Computed values

Formula; Space group; System; Method; Remark; Result
tetragonal NiAgIn4; P4/mbm; 2 + 2 superlattice; DFT (LDA); doubtful: it includes the strain energy of another functional's geometry; E_f -0.08 eV per atom
tetragonal MgTaPtAu; P4mm; 1 + 1 superlattice; WC; -; D(E) averaged from about 0.4 eV below to about 0.4 eV above EF 0.551 states/eV per atom
orthorhombic YTaIr2Sb2; Pmn21; -; DFT-r2SCAN; -; CBM effective mass 0.71 m_e
rhombohedral Hf2GaC; R3m; -; r2SCAN+SOC; -; D(E) averaged from about 0.4 eV below to about 0.4 eV above EF 0.303 states/eV per atom
rhombohedral ordered ScTe0.5S0.5; R3m; -; DFT (LDA); -; D(E) averaged from about 0.4 eV below to about 0.4 eV above EF 0.387 states/eV per atom
AgCu2I4; P-42m; -; WC; -; D(E) averaged from about 0.4 eV below to about 0.4 eV above EF 0.783 states/eV per atom
monoclinic Zn2GaMg; C2/m; -; DFT-r2SCAN; -; D(E) averaged from about 0.4 eV below to about 0.4 eV above EF 0.300 states/eV per atom
Ge2BiAsSe2; P21/m; 2 + 2 superlattice; HSE06+D3(BJ); doubtful: it includes the strain energy of another functional's geometry; E_f -0.07 eV per atom
orthorhombic AuCuCoSn; Pmmm; -; DFT-r2SCAN; -; D(E) averaged from about 0.4 eV below to about 0.4 eV above EF 0.569 states/eV per atom
trigonal Hf3Zr3CN; P3; 1 + 1 superlattice; PET-OMAD-S (machine-learned potential); -; atomic volume 17.6 A^3/atom
M-fergusonite LuNbO4; -; -; DFT-HSE06; -; calculated band-gap energy 5.30 eV
trigonal TiCrMo2C2N2; P3m1; 1 + 1 superlattice; DFT-PBEsol; -; "density ρ 7.529 g/cm^3; average nearest-neighbour interatomic distance 2.101 Å; lattice constant a 2.817 Å; lattice parameter c 11.03 Å; average bond length from Cr to its 6 closest atoms 2.040 Å; average bond length from Ti to its 6 closest atoms 2.156 Å"
tetragonal MgCu2SnSe4; P-42m; -; MACE-MPA-0 (machine-learned potential); -; "single-crystal elastic constant C44 24.36 GPa; maximum zone-centre phonon frequency ω_max of the modelled cell 277.9 1/cm; ν_VRH 0.341; longitudinal sound velocity vl (polycrystalline) 3.915 km/s; transverse elastic wave velocity in the polycrystal 1.925 km/s; ΘD (elastic) 221.1 K"
tetragonal Ag3In; I4/mmm; -; mBEEF; doubtful: it includes the strain energy of another functional's geometry; E_f -0.07 eV per atom
scheelite-type HfGeO4; -; -; TASK; doubtful; direction-averaged hole mass mh (harmonic mean) 1.513 m_e
B2AsP; P-4m2; 2 + 2 superlattice; DFT (LDA); -; "photon energy at which the absorption coefficient reaches 10 μm⁻¹ 3.380 eV; optical reflectivity at a wavelength of 589 nm 29.44 %; n(589 nm) 3.372; Im(ñ) at 589 nm 0.007; n(193 nm) 2.535; Im(ñ) at 193 nm 3.668"